HSE06 run on an N vacancy with added 2 F near the interface of Al2O3 on GaN(0001), 0.9 Å into the GaN from interface 2, the N face, (000-1), of GaN against Al2O3 (remark: one site in one model; shallow levels aren't counted; includes a wider rearrangement of the stack; its depth differs with its charge) finished: thermodynamically stable charge state for all Fermi levels in the GaN gap = 1 e
r²SCAN run on a Ga dangling bond (backed by three N) with added F near the interface of HfO2 on GaN(0001), 0.7 Å into the GaN from interface 1, the Ga face, (0001), of GaN against HfO2 (remark: one site in one model; shallow levels aren't counted; a lower structure may be missing; the passivant also bonds to other atoms) finished: thermodynamically stable charge state for all Fermi levels in the GaN gap = 0.00 e